Computed values

An N atom (in H3NSi3; bonded to 3 Si, and to Pt of the surface) of reacted trisilylamine (split into H3NSi3 (on Pt) and 6 × H (on Pt)) on adsorbate-free Pt(111) (θ = 0.94 nm⁻²) was studied in PBEsol ΔSCF on r2SCAN+rVV10 geometries (remark: its lab check passed, but had no case like this; other products may be lower), where its BE(N 1s) relative to the Fermi edge with single-line experimental calibration equals 397.22 eV.
Ta in an interstitial position (Ta<sub>i</sub>) in Zn<sub>4</sub>SeS<sub>3</sub> (P-43m) (ordered alloy) was studied in DD-RSH-CAM (remark: a lower state may be missing; spin-orbit coupling matters here, and is left out; less sure for a partly filled d or f shell; this method missed its lab check), where its transition level ε(3+/2+) measured from the VBM equals 0.95 eV, its transition level ε(3+/2+) measured down from the CBM equals 2.76 eV, its transition level ε(2+/1+) measured from the VBM equals 2.78 eV, its transition level ε(2+/1+) measured down from the CBM equals 0.93 eV, its transition level ε(1+/1-) measured from the VBM equals 3.22 eV and its transition level ε(1+/1-) measured down from the CBM equals 0.49 eV.
Within r2SCAN on HSE06 geometries, the Si-Ca pair (SiAl–CaAl) in sapphire (Al<sub>2</sub>O<sub>3</sub>) (charge -1, spin 1/2, about C1 symmetry, nucleus: O with 3 Al at 1.79 to 1.91 Å, 2.3 Å from the atom with the most spin) (remark: this charge is never the stable one; in a test radical the isotropic part was over 25% off the all-electron value) is found to have an a<sub>iso</sub>(¹⁷O) of -92.7 MHz and an anisotropic ¹⁷O hyperfine coupling constant b (A∥ = a + 2b) of -10.6 MHz.
A Zr atom (bonded to 5 O at 1.93 to 2.17 Å; 2.0 Å from the defect's centre; 1.4 Å into the amorphous ZrO2 from the interface) at an O vacancy (charge +2; 0.3 Å into the amorphous ZrO2 from the interface) in a stack of amorphous ZrO<sub>2</sub>/amorphous SiO<sub>2</sub> heterostructure was studied in DFT-HSE06 (remark: one small model of the interface; includes a wider rearrangement of the stack; atoms move off their sites), where its ground-state IAO charge of Zr equals 1.61 e.
Within rev-vdW-DF2, SiI<sub>2</sub>CH<sub>3</sub>* → SiICH<sub>3</sub>* + I* on Si-terminated HfSi(210) (b < c < a) is found to have a Si–I distance in the transition state, breaking bond of 3.16 Å, a transition-state imaginary-mode wavenumber with immobile slab atoms, sign dropped of 93 cm^-1, a Bader charge on the adsorbate in the transition state (net) of -0.75 e and a ZPE correction to the forward barrier of -0.01 eV.
the reaction Co(acac)2(g) + 8 O2(g) → Co(s) + 10 CO2(g) + 7 H2(g) (acac: acetylacetonate) was studied in optB88-vdW//rev-vdW-DF2 (remark: this method missed its lab check, putting depositions too far uphill), where its electronic energy of reaction equals -30.40 eV, its ΔG at 200 °C with each gas at 1 bar equals -36.09 eV, its ΔG at 300 °C with each gas at 1 bar equals -37.03 eV and its ΔG at 400 °C with each gas at 1 bar equals -37.99 eV.
Within LAK ΔSCF on r2SCAN geometries, a Ga atom (neighbours O at 1.90, 1.91, 1.97 and 2.02 Å; H at 1.72 Å; nearest metal Ga at 3.11 Å; 1.72 Å from the defect) at an O vacancy with one H 4.4 Å away (charge +1; as H on metal; the missing O was bonded to 1 In and 2 Ga; the metals nearest to the vacant site are Ga at 2.1 Å, Ga at 2.5 Å, In at 2.7 Å, In at 3.1 Å and Ga at 3.2 Å) in amorphous In-Ga oxide (In:Ga = 2:1) (remark: not checked against measurements; a learned potential made the glass; without the cell's charged background, about 0.2 eV higher per unit of positive charge) is found to have a ΔBE(Ga 2p) relative to the Ga mean in the defect-free film of 0.04 eV.
The recoil ejection of Si(NH2) from the surface of rearranged form of α-cristobalite SiO2(101) with NH2 (one run with Si(NH<sub>2</sub>) recoiling as a unit at an initial 25.7 eV along the outward normal, bound to the surface by 3 Si–O bonds, its Si starting 2.35 Å below the uppermost atom, 1.63 nm² supercell at 0 K) was studied in r2SCAN molecular dynamics, where its maximum slab-atom displacement d<sub>max</sub> as the Si(NH<sub>2</sub>) clears the surface equals 0.92 Å.
Within DFT-r2SCAN, the P-As pair (PC–AsSi) in 4H-SiC (hk pair with h on the C sublattice and k on the Si sublattice, net magnetic moment 1 μB when the charge is +1 and 0 μB when it is 0) (remark: one charge is never the lowest (negative U); the same atoms are lower as another defect; such energies were too low in their lab check) is found to have a vertical PL energy, conduction band electron captured by the defect at q = +1 of 0.05 eV, an E<sub>abs</sub> for electron photoemission to the conduction band from q = 0 (vertical) of 1.18 eV, a vertical optical emission energy, defect to valence band, charge 0 before capture of 1.43 eV and a vertical hole photoionization energy of the defect in charge state +1 of 2.56 eV.
Within rev-vdW-DF2, the reaction Ru(C2H5)Cp(CO)2* → RuCp(CO)2* + C2H5* on Ru(10-15) precovered with 8.9 O per nm² (surface cell area 1.69 nm²) (remark: this method missed its lab check on clean surfaces' barriers; the layer rearranges into a higher form than its reference, and a lower one may exist; the layer has a lower arrangement that the search missed; the program warned about an electronic state; the search may have missed a lower arrangement of the layer) is found to have a reaction barrier measured from the adsorbed reactant of 1.15 eV.
a parallel bilayer of WS2 sliding from AbA BcB to AbA CaC stacking (under a vertical pressure of 8 GPa, sites lettered from the bottom, anions in capitals) was studied in rev-vdW-DF2 (remark: not checked against measurements; this method probably binds layers somewhat too strongly), where its sliding energy barrier equals 59.29 meV per unit cell and its lateral sliding barrier divided by the in-plane cell area equals 6.812 meV/Å^2.
an extra Ir atom in amorphous Si4O5N2 (mean over cells' lowest sites) was studied in DFT-r2SCAN (remark: not checked against measurements; a learned potential made the glass), where its transition level ε(1+/0) measured from the VBM equals 1.12 eV and its transition level ε(0/1-) measured from the VBM equals 2.74 eV.
Within harmonic transition-state theory on RPBE//rev-vdW-DF2, the reaction H2* → 2 H* on Al-terminated θ-CuAl2(001) precovered with 7.5 I per nm² (surface cell area 1.46 nm²) (remark: the surface itself rearranges; the layer rearranges into a higher form than its reference, and a lower one may exist; may include a further rebuilding of the surface) is found to have a log10 k<sub>f</sub>(200 °C) in s⁻¹ of -5.4, a log10 k<sub>f</sub>(300 °C) in s⁻¹ of -2.9, a log10 k<sub>f</sub>(400 °C) in s⁻¹ of -1.1, a log10 k<sub>b</sub> (s⁻¹ per site, unit coverages) at 300 °C of 4.1 and a log10 of the reactive sticking coefficient at 300 °C, neglecting site blocking by the layer of -14.7.
Within rev-vdW-DF2, the surface reaction Al(C<sub>2</sub>H<sub>5</sub>)<sub>3</sub>_ads → Al(C<sub>2</sub>H<sub>5</sub>)<sub>2</sub>_ads + C<sub>2</sub>H<sub>5</sub>_ads at the Al/Ru-terminated (110) surface of RuAl (remark: this method puts whole depositions too far uphill) is found to have a Δ<sub>r</sub>E for separately adsorbed species of -0.31 eV.
the transition state of the gas-phase addition CrO2Cl2 + NH3 → Cr(NH2O)(OH)Cl2 (singlet path, step 1 of 2) was studied in ωB97X-D3(BJ) (remark: spin-contaminated), where its distance between the H and N atoms whose bond is broken in the reaction equals 1.02 Å, its Mayer bond order of the reaction's scissile H–N bond equals 0.93, its distance between the H and O atoms that become bonded in the reaction equals 2.21 Å, its Mayer bond order for the hydrogen–oxygen bond established in the course of the reaction equals 0.00, its distance between the N and O atoms that become bonded in the reaction equals 3.91 Å and its Mayer bond order for the nitrogen–oxygen bond established in the course of the reaction equals 0.00.
ZrI<sub>3</sub> adsorbed on Al-terminated D023-ZrAl<sub>3</sub>(110) was studied in r2SCAN+rVV10//rev-vdW-DF2 (remark: the same calculation in rev-vdW-DF2 missed its lab check), where its adsorption energy E<sub>ads</sub> (negative = bound) equals -3.41 eV and its formation energy, ΔE<sub>form</sub>, using solid Zr, HI gas and H<sub>2</sub> gas as references equals -6.19 eV.
Within DFT-r2SCAN, the Mg-C pair (MgHf–CO) in HfO<sub>2</sub> (Pca2<sub>1</sub>) (charge +4, at a 4-fold site of O, C1 symmetry, local vibrational mode: the 2nd highest of 4) (remark: its lab check passed, but had no case like this) is found to have a harmonic isotopic shift Δν relative to ¹²C on ¹³C labeling of the defect's C atom of -39.2 cm^-1.
Within harmonic transition-state theory on r2SCAN+rVV10//rev-vdW-DF2, *CH<sub>2</sub>CH(CH<sub>2</sub>)O → *CH<sub>2</sub>CH(CH)O + *H over Ir(100) (remark: the same calculation in rev-vdW-DF2 missed its lab check on barriers) is found to have a log10 k<sub>f</sub>(200 °C) in s⁻¹ of 7.7, a log10 k<sub>f</sub>(300 °C) in s⁻¹ of 8.7, a log10 k<sub>f</sub>(400 °C) in s⁻¹ of 9.4 and a log10 k<sub>b</sub> (s⁻¹ per site, unit coverages) at 300 °C of 6.1.
Ni-site Sc (ScNi) in Ni<sub>2</sub>Si (Pnma) (most favorable crystallographically distinct site) was studied in optB86b-vdW on r2SCAN geometries (remark: not checked against measurements), where its solution energy of Sc relative to bulk Sc and bulk Ni equals 0.33 eV.
Within LAK on r2SCAN geometries, an In atom (neighbours O at 2.05, 2.11, 2.15, 2.17, 2.31 and 2.59 Å; nearest metal Zn at 3.06 Å; 5.27 Å from the defect) at an O vacancy holding one H (charge 0; as H on metal; the missing O was bonded to 1 In, 1 Ga and 1 Zn; nearest metals Ga at 1.9 Å, Zn at 1.9 Å, In at 2.5 Å, Ga at 2.6 Å and In at 2.9 Å) in amorphous-phase InGaZnO<sub>4</sub> (remark: not checked against measurements; a learned potential made the glass; it may ionize in a larger cell; the isotropic part lacks core polarization; this form is never the stable one in HSE06) is found to have an isotropic hyperfine parameter a for In-115 of 110 MHz, a ¹¹⁵In hyperfine coupling tensor principal component (smallest in magnitude) of 107 MHz, a ¹¹⁵In HFCC (intermediate-magnitude principal component) of 107 MHz and a strongest principal hyperfine coupling to the indium-115 nucleus of 115 MHz.
Within G0W0@ωB97X-D3(BJ)//ωB97X-D3(BJ), gaseous SiH2Et2 (name: diethylsilane) is found to have an IE of occupied level 7, numbered from the top with degenerate levels merged of 15.3 eV, an IE of occupied level 8, numbered from the top with degenerate levels merged of 15.7 eV and an IE of occupied level 9, numbered from the top with degenerate levels merged of 16.9 eV.
Within PBEsol on HSE06 geometries, the Ge-Ge pair (GeZr–GeZr) in monoclinic ZrO<sub>2</sub> (P2<sub>1</sub>/c) (charge +1, spin 1/2, about Ci symmetry, nucleus: Zr with 7 O at 2.02 to 2.72 Å, 2.72 Å from the atom with the most spin, mean of 2 alike) (remark: the isotropic part lacks core polarization) is found to have a b(⁹¹Zr) (axial hf coupling, A∥ = a + 2b) of -0.29 MHz.
HCOO adsorbed on Rh(211) precovered with 1.7 (EtCp) per nm² (1.78 nm² cell) was studied in RPBE//rev-vdW-DF2 (remark: the same calculation in rev-vdW-DF2 missed its lab check on clean surfaces; the clean surface's cell may differ in width), where its coverage-induced change in adsorption energy from the clean surface (positive if weaker) equals -0.12 eV.
A Si dangling bond (backed by two Si and one Ge, a centre of the Pb family) near the interface of SiO<sub>2</sub>/Si<sub>0.5</sub>Ge<sub>0.5</sub>(001) strained to Si (0.9 Å into the Si0.5Ge0.5 from interface 1, total charge 0, reaction: Si-F + H2O → Si-OH + HF) was studied in RPBE (remark: one path at one site in one model; the reactants have a lower arrangement; not checked against measurements), where its reactant-state energy measured from the neutral passivated site and a gas-phase H<sub>2</sub>O molecule at infinite separation equals 0.68 eV.